First-principles data

DFT-r2SCAN gives BiCs2N2Sb [Cm] a density of 4.616 g/cm³, a mean distance to the nearest neighbour of 2.504 Å, a mean distance from Bi to its 3 nearest neighbours of 3.093 Å and a mean distance from Sb to its 3 nearest neighbours of 3.093 Å.

DFT-HSE06 predicts that PRb3Te4 [I-43m] has a theoretical smallest direct gap of 1.534 eV.

vdW-DF2 gives Lu4TeS5 [Pm] (remark: doubtful) a hole mass (harmonic mean over directions) of 0.658 m_e.

DFT-HSE06 predicts that As4Ga3In2Sb [Imm2] has a theoretical smallest direct gap of 0.333 eV and a hole mass (harmonic mean over directions) of 0.071 m_e.

PET-MAD-S 1.6 (machine-learned potential) gives Ga5N4P [R3m] a bulk modulus of 153 GPa.

DFT-r2SCAN gives anti-La2O3-type Mg3N2 a lowest optical phonon at the zone centre (negative if imaginary) of 211.3 cm⁻¹.

DFT-PBEsol gives GeLi4N6SnSr3 [Cm] a formation energy of -0.59 eV/atom.

rVV10 gives Na6AsPS8 [Pm] (remark: doubtful: it includes the strain energy of another functional's geometry) a formation energy of -0.88 eV/atom.